First-principles data

crystal	case	theory	remark	result
the gas-phase reaction LaCp2(OH) → LaCp2 + OH	-	ωB97M(2)//PBE0-D3(BJ)	not checked against measurements	DH_298 (bond dissociation enthalpy) 517.7 kJ mol⁻¹
gas-phase reaction Si(NH2)2(NMe2)2 → Si(NH2)2(NMe2) + NMe2	-	r²SCAN-D4//PBE0-D3(BJ)	not checked against measurements	DH_298 (bond dissociation enthalpy) 374.9 kJ mol⁻¹
gas-phase reaction Sn(NH2)2(NMe2)2 → Sn(NH2)(NMe2)2 + NH2	-	r²SCAN-D4//PBE0-D3(BJ)	not checked against measurements	DH_298 (bond dissociation enthalpy) 252.1 kJ mol⁻¹
gas-phase reaction Rh(acac)(chd) → Rh(chd) + acac	acac: acetylacetonato, chd: 1,3-cyclohexadiene	ωB97M(2)//PBE0-D3(BJ)	not checked against measurements; a structure keeps a stray imaginary mode	DH_298 (bond dissociation enthalpy) 467.4 kJ mol⁻¹
gas-phase reaction CuH → Cu + H	-	ωB97M-V//PBE0-D3(BJ)	not checked against measurements	DH_298 (bond dissociation enthalpy) 274.6 kJ mol⁻¹; ΔG_rxn at 298 K and 1 bar 249 kJ mol⁻¹; ΔG_rxn at 500 K and 1 bar 232 kJ mol⁻¹; ΔG_rxn at 700 K and 1 bar 213 kJ mol⁻¹
gas-phase reaction LaCp3(C2H4) → LaCp3 + C2H4	-	CCSD(T)//PBE0-D3(BJ)	not checked against measurements	DH_298 (bond dissociation enthalpy) 35.9 kJ mol⁻¹
gas-phase reaction GaH2Br → GaH2 + Br	-	PBE0-D3(BJ)	not checked against measurements	DH_298 (bond dissociation enthalpy) 383.6 kJ mol⁻¹; ΔS of reaction at T = 298 K and p = 1 bar 124 J/(mol K)
gas-phase reaction MnCp(CO)2(NH3) → MnCp(CO)(NH3) + CO	-	ωB97M-V//PBE0-D3(BJ)	this method missed its lab check; unsure, as CCSD(T) disagrees; a ground state's spin is unsure	DH_298 (bond dissociation enthalpy) 137.4 kJ mol⁻¹; ΔG_rxn at 298 K and 1 bar 83 kJ mol⁻¹; ΔG_rxn at 500 K and 1 bar 45 kJ mol⁻¹; ΔG_rxn at 700 K and 1 bar 9 kJ mol⁻¹
gas-phase reaction Al(NMe2) → Al + NMe2	-	PBE0-D3(BJ)	not checked against measurements	DH_298 (bond dissociation enthalpy) 353.7 kJ mol⁻¹; ΔS of reaction at T = 298 K and p = 1 bar 140 J/(mol K)
gas-phase reaction Cu(hfac)2(NH3) → Cu(hfac)2 + NH3	hfac: hexafluoroacetylacetonato	ωB97M(2)//PBE0-D3(BJ)	this method missed its lab check	DH_298 (bond dissociation enthalpy) 60.2 kJ mol⁻¹
the gas-phase reaction NHCl2 → NHCl + Cl	-	CCSD(T)//PBE0-D3(BJ)	not checked against measurements	DH_298 (bond dissociation enthalpy) 193.6 kJ mol⁻¹
gas-phase reaction BCl3(C2H4) → BCl3 + C2H4	-	PBE0-D3(BJ)	this method missed its lab check; a ligand is only loosely held	DH_298 (bond dissociation enthalpy) 7.1 kJ mol⁻¹; ΔS of reaction at T = 298 K and p = 1 bar 102 J/(mol K)
gas-phase reaction WF3 → WF2 + F	-	r²SCAN-D4//PBE0-D3(BJ)	spin-orbit coupling is treated only roughly; a ground state's spin is unsure	DH_298 (bond dissociation enthalpy) 574.6 kJ mol⁻¹
gas-phase reaction Ru(iPr-amd)2 → Ru(iPr-amd) + iPr-amd	iPr-amd: N,N'-diisopropylacetamidinato	PBE0-D3(BJ)	not checked against measurements; a ground state's spin is unsure	DH_298 (bond dissociation enthalpy) 423.4 kJ mol⁻¹; ΔS of reaction at T = 298 K and p = 1 bar 246 J/(mol K)
gas-phase reaction Zr(iPr)4 → Zr(iPr)3 + iPr	-	r²SCAN-D4//PBE0-D3(BJ)	not checked against measurements	DH_298 (bond dissociation enthalpy) 242.6 kJ mol⁻¹
gas-phase reaction BMe2(hmds) → BMe2 + hmds	hmds: bis(trimethylsilyl)amido	CCSD(T)//PBE0-D3(BJ)	not checked against measurements	DH_298 (bond dissociation enthalpy) 539.2 kJ mol⁻¹
gas-phase reaction RhCp(CO)(thf) → RhCp(thf) + CO	thf: tetrahydrofuran	CCSD(T)//PBE0-D3(BJ)	not checked against measurements	DH_298 (bond dissociation enthalpy) 214.0 kJ mol⁻¹
gas-phase reaction Cu(acac)(py) → Cu(acac) + pyridine	acac: acetylacetonato, py: pyridine	ωB97M(2)//PBE0-D3(BJ)	this method missed its lab check	DH_298 (bond dissociation enthalpy) 142.3 kJ mol⁻¹
gas-phase reaction ReBr(CO)5 → Re(CO)5 + Br	-	PBE0-D3(BJ)	-	DH_298 (bond dissociation enthalpy) 297.2 kJ mol⁻¹; ΔS of reaction at T = 298 K and p = 1 bar 137 J/(mol K)
the gas-phase reaction BCpCl2 → BCpCl + Cl	-	PBE0-D3(BJ)	not checked against measurements	DH_298 (bond dissociation enthalpy) 467.2 kJ mol⁻¹; ΔS of reaction at T = 298 K and p = 1 bar 128 J/(mol K)
the gas-phase reaction YCp2(NMe2) → YCp2 + NMe2	-	ωB97M(2)//PBE0-D3(BJ)	not checked against measurements	DH_298 (bond dissociation enthalpy) 353.9 kJ mol⁻¹
gas-phase reaction Ga(NMe2)2(OH) → Ga(NMe2)2 + OH	-	ωB97M-V//PBE0-D3(BJ)	not checked against measurements	DH_298 (bond dissociation enthalpy) 434.9 kJ mol⁻¹; ΔG_rxn at 298 K and 1 bar 390 kJ mol⁻¹; ΔG_rxn at 500 K and 1 bar 359 kJ mol⁻¹; ΔG_rxn at 700 K and 1 bar 329 kJ mol⁻¹
the gas-phase reaction AlMe2(vinyl) → AlMe2 + vinyl	-	CCSD(T)//PBE0-D3(BJ)	not checked against measurements	DH_298 (bond dissociation enthalpy) 383.7 kJ mol⁻¹
the gas-phase reaction Cr(vtms)(CO)5 → Cr(CO)5 + SiMe3(vinyl)	vtms: vinyltrimethylsilane	ωB97M(2)//PBE0-D3(BJ)	this method missed its lab check	DH_298 (bond dissociation enthalpy) 143.7 kJ mol⁻¹
gas-phase reaction ZrH2 → ZrH + H	-	ωB97M(2)//PBE0-D3(BJ)	not checked against measurements; a ground state's spin is unsure; spin-orbit coupling is treated only roughly	DH_298 (bond dissociation enthalpy) 299.8 kJ mol⁻¹
the gas-phase reaction LaCl2(SMe) → LaCl2 + SMe	-	ωB97M(2)//PBE0-D3(BJ)	not checked against measurements	DH_298 (bond dissociation enthalpy) 362.3 kJ mol⁻¹
gas-phase reaction AlH2(nPr) → AlH2 + nPr	-	r²SCAN-D4//PBE0-D3(BJ)	not checked against measurements	DH_298 (bond dissociation enthalpy) 294.3 kJ mol⁻¹
gas-phase reaction Ti(NH2)4 → Ti(NH2)3 + NH2	-	ωB97M(2)//PBE0-D3(BJ)	not checked against measurements	DH_298 (bond dissociation enthalpy) 360.5 kJ mol⁻¹
gas-phase reaction InF3(OH2) → InF3 + H2O	-	r²SCAN-D4//PBE0-D3(BJ)	this method missed its lab check	DH_298 (bond dissociation enthalpy) 97.9 kJ mol⁻¹
gas-phase reaction TaF4Br → TaF3Br + F	-	CCSD(T)//PBE0-D3(BJ)	-	DH_298 (bond dissociation enthalpy) 572.2 kJ mol⁻¹
gas-phase reaction Ag(OtBu) → Ag + OtBu	-	r²SCAN-D4//PBE0-D3(BJ)	not checked against measurements	DH_298 (bond dissociation enthalpy) 183.2 kJ mol⁻¹
gas-phase reaction BMe2(NMe2) → BMe(NMe2) + Me	-	CCSD(T)//PBE0-D3(BJ)	not checked against measurements	DH_298 (bond dissociation enthalpy) 421.8 kJ mol⁻¹